First-principles data

- Al2Se2Te (space group I41md): MS0 average volume per atom 29.4 Å3/atom
- CrRh2 (space group Cmcm): MACE-MPA-0 (machine-learned potential) average volume per atom 13.3 Å3/atom
- Sr3Cd2P4 (space group C2/m): r2SCAN+D3(BJ)-ATM average volume per atom 24.5 Å3/atom
- Mo$_{4}$Ru$_{5}$Rh$_{3}$Co$_{4}$ (space group No. 42): DFT-PBEsol average volume per atom 13.0 Å3/atom